{"formula": "IrTe2 on an AlGaAs2 (110) substrate", "xc": "r²SCAN", "γ_int [J m⁻²]": 0.52}
{"formula": "ErAs on BAs(110)", "xc": "r²SCAN", "γ_int [J m⁻²]": 1.73}
{"formula": "YSb on a 3C-SiC (110) substrate", "xc": "r2SCAN with HSE06 band edges", "remark": "this method failed its lab check", "electron barrier height [eV]": 0.61, "hole barrier height [eV]": 1.61}
{"formula": "P-3m1 La2O3(0001) on P-4m2 AlInP2(100) [zincblende (110)]", "xc": "r2SCAN+rVV10", "work of separation [J m⁻²]": 1.60, "shortest distance across the interface [Å]": 1.75, "interface dipole Δ [eV]": -2.08}
{"formula": "Ti3Pd5 on H-terminated diamond(001)", "xc": "r2SCAN with HSE06 band edges", "remark": "this method failed its lab check", "electron barrier height [eV]": 4.82, "hole barrier height [eV]": 0.47}
{"formula": "P63mc BeO(10-10) on R3m InSe(0001)", "xc": "r2SCAN+rVV10", "work of separation [J m⁻²]": 0.28, "shortest distance across the interface [Å]": 3.11, "interface dipole Δ [eV]": -0.02}
{"formula": "a-Al2Ba2O5 on a GaN substrate", "xc": "r2SCAN with hybrid band edges", "remark": "a learned potential made the glass", "hole tunneling barrier [eV]": 0.697}
{"formula": "hexagonal Co (0001)/t-HfO2 (101) interface", "xc": "r2SCAN+rVV10", "remark": "this method failed a lab check: work of separation", "work of separation [J m⁻²]": 1.35}
{"formula": "monoclinic NbTe2 (20-1)/hexagonal ZnS (10-10) [4H polytype] interface", "xc": "r2SCAN+rVV10", "remark": "this method failed a lab check: work of separation", "work of separation [J m⁻²]": 0.39}
{"formula": "a-Ge2Sc2O7 on a 4H-SiC substrate", "xc": "r2SCAN with hybrid band edges", "remark": "a learned potential made the glass; this method failed a lab check: barrier for electrons", "electron tunneling barrier [eV]": 0.291}
{"formula": "R-3 MgPdF6(21-3-2) on P42/mnm MgF2(110)", "xc": "r2SCAN+rVV10 with HSE06 band edges", "valence band step from the substrate to the film [eV]": -0.15, "conduction band step from the substrate to the film [eV]": -5.54}
{"formula": "Pm-3m BaSnO3(110) on Pca21 HfO2(110)", "xc": "r2SCAN+rVV10", "work of separation [J m⁻²]": 2.17, "shortest distance across the interface [Å]": 1.95, "interface dipole Δ [eV]": 0.96}
{"formula": "polar orthorhombic ZrO2 (100)/rhombohedral GeSb2Te4 (0001) heterojunction", "xc": "r2SCAN+rVV10 with HSE06 band edges", "valence band step from the substrate to the film [eV]": -3.14}
{"formula": "substitutional Sn on the Ga site at the Pt(311)/GaN(10-10) interface", "case": "2.02×10¹⁴ cm⁻²", "xc": "HSE", "remark": "a lone dopant may differ; an idealized interface; the same calculation in r2SCAN failed its lab check on Si and Ge", "site energy when replacing gallium in the interior of GaN, with the main interface site taken as zero [eV]": 2.45, "site energy for Ga-site substitution in the third atomic plane of GaN (referenced to the main interfacial site) [eV]": 1.11, "relative energy when substituting for Ga in the first GaN atomic layer (main interface site = 0) [eV]": 0.00}
{"formula": "monoclinic HfS3 (001)/cubic CdTe (110) heterojunction", "xc": "r2SCAN+rVV10 with HSE06 band edges", "valence band step from the substrate to the film [eV]": -1.33, "conduction band step from the substrate to the film [eV]": -0.68}
{"formula": "Fm-3m K2Te(110) on Fd-3m MgAl2O4(110)", "xc": "r2SCAN+rVV10", "work of separation [J m⁻²]": 0.77, "shortest distance across the interface [Å]": 2.50, "interface dipole Δ [eV]": -1.52}